Computed values

CuGaMg$_{2}$Se$_{4}$ (I$\bar{4}$), at 4 GPa by PBEsol → computed minimum vertical band gap 1.227 eV